DFT results

Oxygen on the scandium site in Y3ScO6 (space group #148) was studied in r²SCAN, against HSE06's band edges, where its deepest defect transition level, from the nearer of the VBM and CBM equals 2.21 eV.